Ba1 Ge1 Sc1 in P4/nmm, no. 129 by r2SCAN meta-GGA → interband imaginary permittivity ε″ at 0.5 eV 23, interband imaginary permittivity ε″ at 0.75 eV 14, interband imaginary permittivity ε″ at 1 eV 9.5, interband imaginary permittivity ε″ at 1.25 eV 7.9, interband imaginary permittivity ε″ at 1.5 eV 7.0, interband imaginary permittivity ε″ at 2 eV 13
Cu1 Fr2 O2 in I4/mmm, no. 139 by r2SCAN+rVV10 → interband imaginary permittivity ε″ at 3 eV 0.01, interband imaginary permittivity ε″ at 5 eV 2.8
B1 Fe4 Y1 in P6/mmm, no. 191 by r2SCAN meta-GGA → interband imaginary permittivity ε″ at 0.5 eV 62, interband imaginary permittivity ε″ at 0.75 eV 41, interband imaginary permittivity ε″ at 1 eV 36, interband imaginary permittivity ε″ at 1.25 eV 32, interband imaginary permittivity ε″ at 1.5 eV 29, interband imaginary permittivity ε″ at 2 eV 22
Ag2 Ca3 Ge1 in P3̄m1, no. 164 by r2SCAN meta-GGA → interband imaginary permittivity ε″ at 3 eV 8.0, interband imaginary permittivity ε″ at 5 eV 4.2
Au6ZnSb in P4/mmm by r2SCAN meta-GGA → interband imaginary permittivity ε″ at 3 eV 8.8, interband imaginary permittivity ε″ at 5 eV 5.3
Hf6 Nb1 Zr1 in Amm2, no. 38 by r2SCAN meta-GGA → interband imaginary permittivity ε″ at 3 eV 15, interband imaginary permittivity ε″ at 5 eV 7.9
Mg4 Pt4 Y3 in Immm, no. 71 by r2SCAN meta-GGA → interband imaginary permittivity ε″ at 3 eV 7.9, interband imaginary permittivity ε″ at 5 eV 5.1
Li in Fm3̄m, no. 225 by r2SCAN meta-GGA → interband imaginary permittivity ε″ at 3 eV 0.68, interband imaginary permittivity ε″ at 5 eV 0.71
HfZr3 in Pmmn by r2SCAN meta-GGA → interband imaginary permittivity ε″ at 3 eV 17, interband imaginary permittivity ε″ at 5 eV 8.1
Zr2Be2Zn in Cmmm by r2SCAN meta-GGA → interband imaginary permittivity ε″ at 0.5 eV 29, interband imaginary permittivity ε″ at 0.75 eV 25, interband imaginary permittivity ε″ at 1 eV 18, interband imaginary permittivity ε″ at 1.25 eV 23, interband imaginary permittivity ε″ at 1.5 eV 34, interband imaginary permittivity ε″ at 2 eV 20
Au6 Cu1 in P4/mmm, no. 123 by r2SCAN meta-GGA → interband imaginary permittivity ε″ at 0.5 eV 82, interband imaginary permittivity ε″ at 0.75 eV 56, interband imaginary permittivity ε″ at 1 eV 47, interband imaginary permittivity ε″ at 1.25 eV 25, interband imaginary permittivity ε″ at 1.5 eV 13, interband imaginary permittivity ε″ at 2 eV 9.1
Rh1 Se1 Zr3 in Cmcm, no. 63 by r2SCAN meta-GGA → interband imaginary permittivity ε″ at 0.5 eV 51, interband imaginary permittivity ε″ at 0.75 eV 49, interband imaginary permittivity ε″ at 1 eV 29, interband imaginary permittivity ε″ at 1.25 eV 29, interband imaginary permittivity ε″ at 1.5 eV 28, interband imaginary permittivity ε″ at 2 eV 17
Sc1 Se3 in Cmcm, no. 63 by r2SCAN+rVV10 → interband imaginary permittivity ε″ at 3 eV 7.2, interband imaginary permittivity ε″ at 5 eV 7.8
Au1 Pd1 Ti4 in P4/mmm, no. 123 by r2SCAN meta-GGA → interband imaginary permittivity ε″ at 3 eV 12, interband imaginary permittivity ε″ at 5 eV 8.9
Pd4PtZn3 in Pmmm by r2SCAN meta-GGA → interband imaginary permittivity ε″ at 0.5 eV 82, interband imaginary permittivity ε″ at 0.75 eV 39, interband imaginary permittivity ε″ at 1 eV 29, interband imaginary permittivity ε″ at 1.25 eV 26, interband imaginary permittivity ε″ at 1.5 eV 25, interband imaginary permittivity ε″ at 2 eV 20
Ir4 La3 Mg4 in Immm, no. 71 by r2SCAN meta-GGA → interband imaginary permittivity ε″ at 0.5 eV 48, interband imaginary permittivity ε″ at 0.75 eV 40, interband imaginary permittivity ε″ at 1 eV 32, interband imaginary permittivity ε″ at 1.25 eV 26, interband imaginary permittivity ε″ at 1.5 eV 31, interband imaginary permittivity ε″ at 2 eV 26